First-principles data

Calculations on an O atom (bonded to 1 In, 1 Ga and 2 Zn; 3.33 Å from the defect) at an O vacancy holding one H (charge +1; as H on metal; the missing O was bonded to 2 In and 1 Zn; nearest metals In at 1.9 Å, In at 2.0 Å, In at 3.2 Å, Zn at 3.4 Å and In at 3.4 Å) in amorphous InGaZnO4 of low density (5.53 g/cm³) with LAK on r2SCAN geometries (remark: such values missed their lab check; a learned potential made the glass; includes a lasting rearrangement of the glass) yield an electric quadrupole coupling constant C_Q of the O-17 nucleus of 2.61 MHz.
With r2SCAN+rVV10, we obtain for a 4-atom copper cluster on the α-cristobalite SiO₂(101) surface functionalized with 4.9 Si-CH₃ groups/nm² (most favorable lying-down configuration) (remark: the flat form isn't level) a shortest Cu-Cu bond length in the cluster of 2.24 Å, a d_min(H_surf) of 1.90 Å, a Q_Bader of the cluster of 0.09 e, a μ_spin(cluster), Hirshfeld of 0.0 μ_B and a cluster–substrate binding energy excluding the relaxation of the detached cluster (positive = bound) of 1.17 eV.